crystal	symmetry	system	theory	result
chalcopyrite lithium aluminum telluride (110) surface	-	6.7 Å thick	HISS	theoretical smallest direct gap 2.861 eV
Heusler Au2HfIn	-	substitutional tin impurity at the indium site, 1-in-8 replacement	r2SCAN+rVV10	density of states within about 0.4 eV of the Fermi level 0.325 states/eV per atom
TaRh intermetallic	P2_1/m	-	DFT-r2SCAN	density of states within about 0.4 eV of the Fermi level 0.668 states/eV per atom
Nb4Sn3 intermetallic	I4/mmm	substitutional aluminum impurity at the tin site (14-fold site), 1-in-15 replacement	DFT-HSE06	density of states within about 0.4 eV of the Fermi level 0.424 states/eV per atom